First-principles data

Compound, Case, Theory, Remark, Result
clean (010) surface of β-Ga2O3, "Mo atom (bonded to 2 O and 2 Cl, and to 2 O of the surface) of intact adsorbed MoO2Cl2, adsorbate coverage of 0.73 per nm²", PBEsol ΔSCF on r2SCAN+rVV10 geometries, "not checked against measurements; the surface is metastable, as it has a lower form; at best metastable, as a reacted form is lower; less sure, as electrons probably drifted into a level that the hole pulls down; less sure for a transition metal in a compound", Mo 3d5/2 XPS chemical shift vs. Mo bonded to 2 O and 2 Cl in MoO2Cl2 vapor -1.37 eV
bare Cu(100) slab, "Mo atom (bonded to 2 O and 2 Cl, and to Cu of the surface) of intact adsorbed MoO2Cl2, adsorbate coverage of 0.99 per nm²", r2SCAN ΔSCF on r2SCAN+rVV10 geometries, "not checked against measurements; at best metastable, as a reacted form is lower; less sure for a transition metal in a compound", "Mo 3d5/2 CLS (reference: Mo bonded to 2 O and 2 Cl in MoO2Cl2 gas, adsorbate-free surface WF added) -5.34 eV; Mo 3d5/2 core-level shift excluding final-state screening (vs. Mo coordinated to 2 O and 2 Cl in MoO2Cl2 gas, adsorbate-free substrate work function added) -1.27 eV; final-state (screening) part of the Mo 3d5/2 shift (relative to Mo bonded to 2 O and 2 Cl in gaseous MoO2Cl2, after adding the adsorbate-free surface's work function) -4.07 eV"
pristine C54 TiSi2(001), "Mo atom (in Cl2MoO; bonded to O and 2 Cl, and to 2 Si and 2 Ti of the surface) of reacted MoOCl4 (split into Cl2Mo (on Si and Ti), O (on Si and Ti) and 2 × Cl (on Ti)), adsorbate coverage of 0.64 per nm²", r2SCAN ΔSCF on r2SCAN+rVV10 geometries, "not checked against measurements; the thin slab distorts; the surface is metastable, as it has a lower form; other products may be lower; less sure for a transition metal in a compound", "E_B(Mo 3d5/2) + φ(adsorbate-free surface) − E_B(Mo 3d5/2 of gaseous MoOCl4, site bonded to O and 4 Cl) -8.65 eV; initial-state part of the Mo 3d5/2 shift (relative to Mo bonded to O and 4 Cl in gaseous MoOCl4, after adding the adsorbate-free surface's work function) -5.28 eV; final-state (screening) part of the Mo 3d5/2 shift (relative to Mo bonded to O and 4 Cl in gaseous MoOCl4, after adding the adsorbate-free surface's work function) -3.37 eV"
"GaN(0001), with OH on three in four of the top Ga atoms and H2O on the rest", "Mo atom (in F6Mo; bonded to 6 F, and to O of the surface) of reacted MoF6 (turned into F6MoO (with O from the slab, on Ga)), coverage 0.95 per nm²", r2SCAN ΔSCF on r2SCAN+rVV10 geometries, "not checked against measurements; the slab has an unscreened polarization field; the surface is metastable, as it has a lower form; other products may be lower; less sure, as electrons probably drifted into a level that the hole pulls down; less sure for a transition metal in a compound", Mo 3d5/2 binding energy shift relative to Mo bonded to 6 F in gas-phase MoF6 -4.36 eV; final-state contribution to the Mo 3d5/2 core-level shift relative to Mo bonded to 6 F in gas-phase MoF6 -1.95 eV
buckled-dimer Si0.5Ge0.5(100)p(2×2) surface without adsorbates, "Mo atom (bonded to 2 O and 2 Cl, and to Ge of the surface) of intact adsorbed MoO2Cl2, adsorbate coverage of 0.82 per nm²", PBEsol ΔSCF on r2SCAN+rVV10 geometries, "not checked against measurements; one random arrangement of the alloy; at best metastable, as a reacted form is lower; less sure, as electrons probably drifted into a level that the hole pulls down; less sure for a transition metal in a compound", Mo 3d5/2 XPS chemical shift vs. Mo bonded to 2 O and 2 Cl in MoO2Cl2 vapor -4.12 eV
2×1-reconstructed Si(100) slab with both atoms of every dimer singly H-terminated, "Mo atom (in Cl4HMo; bonded to H and 4 Cl) of reacted MoOCl4 (split into Cl4Mo (on H) and O (on Si)), adsorbate coverage of 0.85 per nm²", r2SCAN ΔSCF on r2SCAN+rVV10 geometries, "not checked against measurements; other products may be lower; less sure, as electrons probably drifted into a level that the hole pulls down; about the mean of a spin-split line; less sure for a transition metal in a compound", ΔBE(Mo 3d5/2) vs. Mo bonded to O and 4 Cl in MoOCl4(g) -4.69 eV; final-state (screening) contribution to the Mo 3d5/2 binding-energy shift relative to Mo bonded to O and 4 Cl in gaseous MoOCl4 -1.64 eV